First-principles data

Al3GaS4Se2 in Cm by HSE06 (remark: doubtful: it includes the strain energy of another functional's geometry) -> energy of mixing from Ga2S2Se and Al2S2Se in the I41md structure 0.931 meV/atom
In6Al2PtO8 in Fm-3m by MVS (remark: doubtful) -> hole mass (harmonic mean over directions) 1.595 m_e
MgPd5Ga in P4/mmm, V_{Pd}⁰ defect (11-fold site), 28-atom simulation cell by r2SCAN+D3(BJ) -> density of states within about 0.4 eV of the Fermi level 0.526 states/eV per atom
NbCu2Zn3 in P4/mmm, Li_{Zn} defect (14-fold site), 1 out of 12 by optPBE-vdW -> density of states within about 0.4 eV of the Fermi level 0.364 states/eV per atom